Compound & Space group & Theory & Remark & Result \\
\hline
cesium mercury cadmium chloride (Cs3Hg2CdCl9) & No. 164 & r2SCAN+rVV10 shifted to the HSE06 gap & - & calculated onset energy in excess of the band gap Eg 1.18 eV; photon energy at which the direct absorption coefficient reaches 10 μm⁻¹ 4.23 eV; absorption coefficient at 589 nm from direct transitions 0.36 per μm; photovoltaic efficiency limit of a 0.5 μm film from direct optical transitions 9.5 % \\
NaLi2TaO4 & I-42m & r2SCAN & - & nearest-neighbour bond length d(Ta–O) 1.86 Å; nearest-neighbour bond length d(Li–O) 1.99 Å; nearest-neighbour bond length d(Na–O) 2.35 Å \\
lithium barium gallium oxide (LiBaGaO3) & No. 63 & r2SCAN shifted to the HSE06 gap & - & n (E ∥ a, λ = 589 nm) 1.92; refractive index nb at 589 nm 1.91; index of refraction along c at a wavelength of 589 nm 1.94 \\
calcium scandium platinum germanide (Ca2ScPt4Ge3) & No. 115 & r2SCAN & - & Ca 3d projected DOS at the Fermi level (states/eV per Ca atom) 0.33; Sc 3d projected DOS at the Fermi level (states/eV per Sc atom) 0.64; Pt 5d projected DOS at the Fermi level (states/eV per Pt atom) 0.47; Ge 4s projected DOS at the Fermi level (states/eV per Ge atom) 0.038; Ge 4p projected DOS at the Fermi level (states/eV per Ge atom) 0.51 \\
C12H7F4I2NO & No. 2 & r2SCAN+rVV10 shifted to the HSE06 gap & - & principal refractive index at 589 nm (46° from b) 1.69; refractive index n at 18° from [100] (λ = 589 nm) 1.87; principal refractive index at 589 nm (45° from b) 2.09 \\
NbNi4Cu intermetallic & No. 216 & r2SCAN & metallic, and in good metals electrons carry most of the heat & ratio of bulk to shear moduli (K/G) 2.14; longitudinal wave speed cL 6.28 km s⁻¹; vt 3.37 km s⁻¹; average sound velocity 3.76 km s⁻¹; θD 492 K; minimum lattice thermal conductivity 1.4 W/mK \\
sodium calcium iron hydride (NaCaFeH6) & No. 216 & r2SCAN & - & nearest-neighbour bond length d(Fe–H) 1.58 Å; nearest-neighbour bond length d(Ca–H) 2.49 Å; nearest-neighbour bond length d(Na–H) 2.49 Å \\
silver vanadium fluoride (Ag6VF12) & No. 148 & r2SCAN & - & maximum local spin magnetic moment μ_spin within a sphere 0.44 Bohr magnetons \\
Mn(HSO4)2·H2O & No. 14 & r2SCAN+U+rVV10 & - & calculated Eg 5.01 eV \\
LaZr2Zn9 intermetallic & No. 166 & r2SCAN & - & nearest-neighbour spacing d(Zn–Zn) 2.58 Å; nearest-neighbour bond length d(Zr–Zn) 2.98 Å; nearest-neighbour bond length d(La–Zn) 3.06 Å \\
Ca3Pt2Ag & P4/mmm & r2SCAN & - & elastic modulus c11 99.8 GPa; elastic modulus c12 47.3 GPa; elastic modulus c13 44.8 GPa; elastic modulus c33 83.1 GPa; elastic modulus c44 31.7 GPa; elastic modulus c66 31.5 GPa \\
hafnium nickel phosphide (Hf2Ni2P3) & No. 12 & r2SCAN & - & calculated Eg 0.00 eV \\
WNi4Ru intermetallic & No. 216 & r2SCAN & - & W local moment -0.10 Bohr magnetons; Ni local moment 0.44 Bohr magnetons; Ru local moment 0.53 Bohr magnetons \\
As1 Pd1 Se4 & No. 10 & r2SCAN+rVV10 & - & reflectivity at 450 nm 44 %; reflectivity at 550 nm 48 %; reflectivity at 633 nm 47 %; reflectivity at 650 nm 46 % \\
Zr6Ni7Al16 & Fm-3m & r2SCAN & - & modulus of rigidity (G) 101 GPa; elastic modulus 244 GPa; Poisson's ratio ν 0.21; density 5.32 g/cm³; inverse volume compressibility 142 GPa; universal elastic anisotropy index 0.11 \\
Br6 Cd2 Ge1 & No. 162 & r2SCAN+rVV10 & - & calculated Eg 2.75 eV \\